formula; symmetry; case; functional; remark; result; expt.
Ru3PtAl4; Pmmm, no. 47; Ga_Al center (next to 6 Al, 2 Pt and 6 Ru), 1 out of 16; DFT-HSE06; -; substitution energy 0.81 eV; -
Ti4Nb2Mo; -; film with its surfaces parallel to the (001) planes, approximately 12 Å in thickness, {11-20}-oriented with respect to the parent hexagonal axes; DFT (LDA); -; work function 4.18 eV; -
S; P3221; -; DFT-HSE06; doubtful: it relaxed to a cell whose proportions differ from the given one's by over 8%; "calculated widest gap near the Fermi level 3.818 eV; calculated gap between filled and empty levels 3.818 eV"; S (Fddd): band gap = 2.5 eV
SrLaIr2Ga2; P-3m1; (11-20) surface, 4.3 Å film; DFT-HSE06; -; work function 2.92 eV; -